DFT results

Crystal & Space group & System & Functional & Remark & Result \\
\hline
AlTiNbO6 & Cc & Cd substituting for Al, 1 in 4 & GGA-PBEsol & - & theoretical energy gap between occupied and unoccupied states 0.579 eV \\
triclinic In$_{5}$SnSb$_{3}$Te & P1 & neutral In monovacancy (site 3 of 5), supercell size: 30 atoms & rev-vdW-DF2 & - & theoretical energy gap between occupied and unoccupied states 0.000 eV \\
Pd2OCl2 & I41/amd & neutral Cl vacancy, 30-atom cell & r²SCAN & - & theoretical energy gap between occupied and unoccupied states 0.195 eV \\
monoclinic Zn$_{2}$Sn$_{2}$NAs$_{3}$ & C2 & - & r²SCAN+D3(BJ)-ATM & - & theoretical energy gap between occupied and unoccupied states 0.000 eV \\
Cu3V2O8 & P21/c & W substituting for V, 1 in 4 & HSE & not the ground state & theoretical energy gap between occupied and unoccupied states 0.202 eV; total magnetic moment per cell 5 μB; largest on-site spin moment 0.746 μB \\
cubic Ag$_{4}$InBi & F-43m & neutral Bi-on-Ag antisite, supercell size: 24 atoms & mBJ & - & theoretical energy gap between occupied and unoccupied states 0.000 eV \\
rhombohedral SnSb$_{2}$Te$_{4}$ & R-3m & Ir-on-Sn substitution, 1 of 4 replaced & rVV10 & - & theoretical energy gap between occupied and unoccupied states 0.000 eV \\
monoclinic In$_{2}$Al$_{5}$As$_{6}$Sb & Cm & neutral As monovacancy (site 1 of 6), supercell size: 42 atoms & HSE & - & theoretical energy gap between occupied and unoccupied states 0.000 eV; largest on-site spin moment 0.091 μB \\
trigonal In$_{4}$GaAlSb$_{6}$ & P3m1 & Sn-on-In substitution (site 2 of 4), doped with 25% tin & HSE & - & theoretical energy gap between occupied and unoccupied states 0.000 eV \\
monoclinic PbCdSn$_{2}$Te$_{4}$ & P2/m & neutral Cd-on-Pb antisite, supercell size: 32 atoms & HSE & - & theoretical energy gap between occupied and unoccupied states 0.030 eV \\
YScIn2N4 & Cmmm & P substituting for N (next to 4 In, 1 Sc and 1 Y), 1 in 16 & DFT-LDA & - & theoretical energy gap between occupied and unoccupied states 0.000 eV \\
tetragonal ordered HgS$_{0.5}$Te$_{0.5}$ & I-42d & - & HSE03 & - & theoretical energy gap between occupied and unoccupied states 0.000 eV \\